Computed values

Formula	Symmetry	Theory	Result
Sr3Bi2Se6	R-3m	r2SCAN+rVV10	in-plane (ab) electron effective mass 0.25 m₀; electron effective mass along the c axis 1.3 m₀
VPd12Bi3	P4/mmm	DFT-r2SCAN	net magnetic moment μ 0.2 μB/atom
BaMg2In2	P4/mmm	DFT-r2SCAN	resistivity × MFP, worst axis 17.9 ×10⁻¹⁶ Ω m²
HfTi3	P6_3/mmc	DFT-r2SCAN	perceptual lightness L* 82; CIELAB red-green coordinate a* -2; yellowness (b*) 2; chroma C* 3